Q: What does r²SCAN+rVV10 give for I4/m CsAgO(110) on P-3m1 PtS2(0001)?
A: The work of separation is 0.36 J/m², the shortest distance across is 3.52 Å and the interface dipole is -1.99 eV.

Q: What does DFT-HSE06 give for interstitial hydrogen segregated at the CoSi2(110)/Si(110) interface (1.59×10¹⁴ per cm²) (remark: the contact is strongly strained; an idealized interface; the same calculation in r2SCAN failed its lab check)?
A: The energy relative to the main interface site (as an interstitial, in the interior of Si) is 1.86 eV, the energy relative to the main interface site (as an interstitial, in the interface) is 0.00 eV and the energy relative to the main interface site (as an interstitial, in the interior of CoSi2) is 0.78 eV.

Task: estimate the r²SCAN+rVV10 with HSE06 band edges result for the monoclinic Cu2SiSe3(010)/cubic BP(110) heterojunction.
Answer: valence offset (film less substrate) 0.16 eV and conduction offset (film less substrate) -0.38 eV

Task: estimate the r²SCAN+rVV10 with HSE06 band edges result for C2/m BaBiO3(10-1) on P-43m Cu3TaTe4(110).
Answer: valence offset (film less substrate) 0.67 eV and conduction offset (film less substrate) -0.38 eV

Task: estimate the DFT-HSE06 result for the cubic GaP(100)/tetragonal InGaP2(001) [zincblende (100)] heterojunction, fit 3 (remark: not checked against measurements).
Answer: valence offset (film less substrate) -0.13 eV and conduction offset (film less substrate) 0.29 eV

Task: estimate the DFT-r2SCAN result for MoNi3 on AlGaN2(0001).
Answer: interface energy 2.07 J/m²

Q: What does r²SCAN with hybrid band edges give for a ZrO2 gate dielectric on 4H-SiC (remark: a learned potential made the glass; this method failed a lab check: barrier for electrons)?
A: The electron barrier is 0.266 eV.
As measured, the interface of SiC with ZrO2 has a conduction band offset of 1.6 eV (ZrO2's edge is the higher, film, SiC is 4H polytype).

Task: estimate the r²SCAN+rVV10 result for Fm-3m NiSi2(111) on P63/mmc CuS(0001).
Answer: work of separation 1.79 J/m², shortest distance across 2.29 Å and contact potential -1.05 eV